| Compound | Symmetry | System | Method | Remark | Computed smallest direct gap [eV] | measured |
|---|---|---|---|---|---|---|
| HfSi₃C₄ | P3m1, #156 | at 1.5 GPa | DFT-PBEsol | - | 0.885 | - |
| Mg₃Al₂N₄ | C2/c, #15 | -1.5% uniaxial strain along [001] | TPSS | - | 2.744 | - |
| GaB5As6 | Pmm2 | - | DFT (r2SCAN) | - | 0.705 | - |
| AlVO₄ | I4₁/a, #88 | - | DFT-PBEsol | - | 2.001 | - |
| BaSr3Al2Nb2O12 | I4mm | - | RPBE | - | 0.521 | - |
| ordered Sn₀.₅Si₀.₅SSe | C2, #5 | +4.5% biaxial strain in the (001) plane | GLLB-SC | - | 3.047 | - |
| β-GaN | - | +3% uniaxial strain along [111], other dimensions held | HSE06@PBE | - | 2.442 | unstrained GaN (cubic, F-43m): band gap = 3.3 eV |
| ordered SrHf₀.₅Zr₀.₅O₃ | P4/mmm, #123 | at 10 GPa | DFT (LDA) | - | 3.605 | - |
| Ba₃ZrHf₂O₉ | P4/mmm, #123 | +0.5% biaxial strain in the (001) plane | DFT-PBEsol | - | 3.440 | - |
| SnSe₂ | Fd3̄m, #227 | - | HSE06@PBE | - | 1.122 | SnSe2 (CdI2 type, P-3m1): smallest direct gap = 1.97 eV (single crystal, 77 K, allowed direct transitions, optical absorption edge) |
| Na4Ag4Se2TeS | I4mm | +1.6% uniaxial strain along [100], other dimensions held | DFT (LDA) | doubtful: the gap is so narrow that the bands may be crossed or inverted | 0.046 | - |
| Ti₂Si₃C₅ | P3m1, #156 | +1.6% uniaxial strain along [1-100] | HSE03 | - | 1.654 | - |